Simulation summary

Task: estimate the LAK on r²SCAN geometries result for an O atom (bonded to 1 In, 1 Ga and 1 Zn at 1.80 to 2.10 Å) in amorphous InGaZnO4 (cooled at 270 K/ps) (defect-free, quenched sample 8) (remark: such values missed their lab check; a learned potential made the glass).
Answer: ¹⁷O quadrupolar coupling constant C_Q 5.73 MHz